DFT results

TiTaSi4 in Amm2, (010) surface, 5.3 Å film by GGA-PBEsol => near-Fermi-level density of states (DOS, window half-width ≈ 0.2 eV) 0.633 states/eV per atom
Zr2Ti2NbN5 in C2/m, (100) surface, 4.5 Å film by r²SCAN => near-Fermi-level density of states (DOS, window half-width ≈ 0.2 eV) 0.581 states/eV per atom